First-principles data

Compound	Symmetry	Case	Method	Remark	Computed band-gap energy [eV]	experimental value
Al4Sb3As	P-43m	-	HSE06@PBE	-	1.31	-
nickel	-	(0001) slab, t ≈ 8 Å, outermost Ni atoms replaced with Cu	GGA-PBE	-	0.00	-
MnSb2Si	#156	(11-20) face, 8.1 Å thick film	DFT-LDA	-	0.00	-
GeN8Si3Sn2	#6	-	HSE06@PBE	-	2.98	-
hafnium zirconate	#7	(010) face, 10.5 Å thick film	GGA-PBEsol	-	3.90	-
HfVO4	P-421m	(100) surface, 7.0 Å film	WC	-	0.00	-
pilsenite (Bi4Te3)	#166	(11-20) face, 6.7 Å thick film	HSEsol	doubtful: the step to a band edge, which was taken from another method's bands, may not hold here	0.00	-
SSe3Sn2	#6	freestanding sheet, 2L	PBEsol+D3(BJ)	-	0.69	-
zinc monoxide	#136	(100) face, 11.1 Å thick film	WC	-	0.97	bulk ZnO (P63mc): band gap = 3.4 eV (298 K)
O1-nickel(IV) oxide	-	freestanding sheet, 1L	DFT-LDA	-	1.18	-
MoO4W	#8	-	HSE06@PBE	-	1.59	-
ilmenite sodium metabismuthate	#148	(11-20) face, 8.4 Å thick film	HSE06 hybrid DFT	-	2.41	bulk NaBiO3 (R-3): band gap = 2.62 eV